Within HSE06, oxygen vacancy in amorphous indium–gallium–zinc oxide (In:Ga:Zn atomic ratio 4:2:3) (average of 3 sites, O surrounded by 2 In + 2 Zn, Fermi level set to the CBM, referenced to ½O2) (remark: a learned potential made the glass; not checked against measurements; some of its traps are shallow in r2SCAN, and may ionise in a larger cell) is found to have a formation energy (charge 0) of 3.56 eV. Within r2SCAN+rVV10//rev-vdW-DF2, Pt(cyclo[C(CH2)CHCHCHCH]) adsorbed on Si-terminated PtSi(011) (axes b < a < c) (remark: the same calculation in rev-vdW-DF2 missed its lab check) is found to have a formation energy (against Pt(s), CH4(g) and H2(g)) of 5.52 eV. the N_O defect in a-In-Ga-O (In/Ga = 2/1) (O site whose first shell was In at 2.08, 2.14, 2.15 and 2.40 Å, electron chemical potential at the CBM, atomic chemical potentials set by ½N2 and ½O2) was studied in r²SCAN (remark: a learned potential made the glass; not checked against measurements, and a related check on crystals missed; a single hole may be bound too weakly; one site in one model), where its formation energy (charge 0) equals 4.78 eV. F on O's site in amorphous In-Zn oxide (In:Zn = 1:2) (at an O site originally bonded to Zn at 1.88 Å, In at 2.03 Å, In at 2.05 Å, Fermi level at the conduction band minimum, against ½F2 and ½O2) was studied in DD-PBE0 (remark: a learned potential made the glass; not checked against measurements; one site in one model), where its formation energy (charge +1) equals -0.58 eV and its formation energy (charge -1) equals -0.28 eV. SiH2OH adsorbed on Mo(111) was studied in RPBE//rev-vdW-DF2 (remark: the same calculation in rev-vdW-DF2 missed its lab check), where its formation energy (against H2O(g), SiH4(g) and H2(g)) equals -2.58 eV. Within optB88-vdW//rev-vdW-DF2, SiCl2CH3 adsorbed on Ni/Si-terminated NiSi(111) (remark: the same calculation in rev-vdW-DF2 missed its lab check) is found to have a formation energy (against CH4(g), SiH4(g), HCl(g) and H2(g)) of -2.75 eV. a molecule of O2 occupying an interstice of the amorphous In2O3 network (vs. gas-phase O2, Fermi level set to the CB edge, site by a void, relaxed structure for q = 0: triplet O2, zero metal coordination on each O) was studied in DD-PBE0 (remark: a learned potential made the glass; not checked against measurements, and a related check on crystals missed; without dispersion; one site in one model; includes a lasting rearrangement of the glass), where its formation energy (charge -2) equals 0.77 eV. amorphous indium gallium zinc oxide (In:Ga:Zn = 2:2:1 in atomic ratio) with interstitial chlorine (for EF at the CB minimum and ½Cl2 as the reservoir, at the position where Cl settles at charge -1 as chloride, with bond distances of 2.48 Å to Ga and of 2.61 and 2.95 Å to In) was studied in HSE06 (remark: a learned potential made the glass; not checked against measurements; one site in one model), where its formation energy (charge -1) equals -0.33 eV. N on O's site in amorphous In-Ga-Zn oxide (In:Ga:Zn = 3:2:1) (at an O site originally bonded to Ga at 1.85 Å, Ga at 1.97 Å, In at 2.25 Å, In at 2.63 Å, Fermi level at the conduction band minimum, against ½N2 and ½O2) was studied in HSE06 (remark: a learned potential made the glass; not checked against measurements, and a related check on crystals missed; a single hole may be bound too weakly; one site in one model), where its formation energy (charge 0) equals 4.58 eV. Within r2SCAN+rVV10//rev-vdW-DF2, CCC adspecies on the Al termination of Al3Ta(110) (remark: the same calculation in rev-vdW-DF2 missed its lab check) is found to have a formation energy (against CH4(g) and H2(g)) of 4.90 eV. the F_O defect in a-Ga-Zn-O (Ga/Zn = 1/2) (Fermi level at the conduction band edge, reference states ½F2 and ½O2, oxygen site with original nearest neighbors Ga (1.92 Å) and Zn (1.96, 1.99, 2.09 Å)) was studied in HISS (remark: a learned potential made the glass; not checked against measurements; one site in one model; the ion has left its site, so it's more like an interstitial near a neutral vacancy; includes a lasting rearrangement of the glass), where its formation energy (charge -1) equals -0.81 eV. AlF2 adsorbed on Al-terminated RuAl(100) was studied in optB88-vdW//rev-vdW-DF2 (remark: the same calculation in rev-vdW-DF2 missed its lab check), where its formation energy (against Al(s), HF(g) and H2(g)) equals -4.08 eV. Within HSE06 (relaxed in HSE06), interstitial O in amorphous InGaZnO4 (at a site where it rests at charge 0 as a peroxide ion, with O bonded to Zn at 1.94 Å, In at 2.19 Å, and O bonded to In at 2.16 Å, In at 2.20 Å, In at 2.30 Å, Fermi level at the conduction band minimum, against ½O2) (remark: a learned potential made the glass; not checked against measurements, and a related check on crystals missed; one site in one model) is found to have a formation energy (charge 0) of 0.74 eV, a formation energy (charge -1) of 0.27 eV and a formation energy (charge -2) of -0.75 eV. Within rev-vdW-DF2, CHCCHC(C)CHC on Ru(10-11) (remark: this method missed its lab check) is found to have a formation energy (against CH4(g) and H2(g)) of 6.11 eV. Within optB88-vdW//rev-vdW-DF2, CHCHCHCHCH adsorbed on δ-Ni2Si(100) (b < a < c setting) with Ni termination (remark: the same calculation in rev-vdW-DF2 missed its lab check) is found to have a formation energy (against CH4(g) and H2(g)) of 5.43 eV. Cl occupying the oxygen site in amorphous 1:2:1 In-Ga-Zn oxide (O site with initial bond lengths O–Ga 1.84 and 1.93 Å, O–In 2.10 Å, O–Zn 2.30 Å, Fermi level at the CBM, chemical potentials from ½Cl2 and ½O2) was studied in HISS (remark: a learned potential made the glass; not checked against measurements; one site in one model; the ion has left its site, so it's more like an interstitial near a neutral vacancy; includes a lasting rearrangement of the glass), where its formation energy (charge -1) equals 3.03 eV.